First-principles data

* Cu2S3Sn in Cc, no. 9: OFR2 calculated HOMO-LUMO gap 0.020 eV
* Ba2LaO6Ru in P-1, no. 2, neutral vacancy on the O sublattice (site 3 of 3), 30-atom host supercell: HSE06 (remark: not the ground state) calculated HOMO-LUMO gap 0.219 eV, total magnetization of the cell 7 μB, largest on-site spin moment 1.835 μB
* RbTe in P-62m, no. 189, neutral interstitial H, 36-atom host supercell: HSE06 calculated HOMO-LUMO gap 0.000 eV
* SSe2 in P21, no. 4, substitutional As impurity at the Se site (site 2 of 2), 1/24 substitution: PBE0 calculated HOMO-LUMO gap 1.934 eV, total magnetization of the cell 1 μB, largest on-site spin moment 0.355 μB
* AgInSe3Zn in Cm, no. 8: optB86b-vdW calculated HOMO-LUMO gap 0.000 eV
* AsLiSSe in Cm, no. 8, substitutional Ge impurity at the As site, 1/8 substitution: HSE06 calculated HOMO-LUMO gap 0.000 eV
* Cu2GeTe4Zn in I-42m, no. 121, substitutional Sn impurity at the Te site, 1/16 substitution: r2SCAN+rVV10 calculated HOMO-LUMO gap 0.000 eV
* BaO3Ti in C2221, no. 20, substitutional Rb impurity at the Ba site (site 2 of 2), 1/6 substitution: HSE06 calculated HOMO-LUMO gap 1.923 eV, total magnetization of the cell 1 μB, largest on-site spin moment 0.492 μB
* GaIn2P3 in Pmn21, no. 31, neutral P antisite on the In site (site 1 of 2), 24-atom host supercell: LDA calculated HOMO-LUMO gap 0.000 eV
* Fr2NaFeCl6 in Fm-3m, neutral Fe interstitial, 30-atom cell: B3LYP calculated HOMO-LUMO gap 0.000 eV, total magnetization of the cell 17 μB, largest on-site spin moment 3.906 μB
* AlFO4Sr3 in I4/mcm, no. 140, substitutional La impurity at the Sr site (10-fold site), 1/12 substitution: DD-PBE0 calculated HOMO-LUMO gap 0.000 eV
* tetragonal PdS, substitutional Mg impurity at the Pd site (site 2 of 3), 1/16 substitution: optB88-vdW calculated HOMO-LUMO gap 0.076 eV
* Mo3RbS3 in P63/m, no. 176, substitutional Mn impurity at the Mo site, dopant: Mn, 8.33%: r2SCAN+rVV10 (remark: doubtful: the moment doesn't fit the electron count, so bands are partly filled on this k-mesh) calculated HOMO-LUMO gap 0.000 eV
* Cr4CuGaS8 in F-43m, no. 216, neutral Cu antisite on the Cr site, 28-atom host supercell: HSE06 (remark: not the ground state; doubtful: the moment doesn't fit the electron count, so bands are partly filled on this k-mesh) calculated HOMO-LUMO gap 0.000 eV, total magnetization of the cell 19.5 μB, largest on-site spin moment 3.051 μB
* chalcopyrite As2CdSn in I-42d, no. 122, substitutional Pb impurity at the Sn site, 1/8 substitution: r2SCAN0 (remark: doubtful: the run may have ended in a false, metastable or unconverged electronic or spin state) calculated HOMO-LUMO gap 0.076 eV
* Au4Ba9Bi2La in C2/m, no. 12, middle pair: HSE06 calculated HOMO-LUMO gap 0.000 eV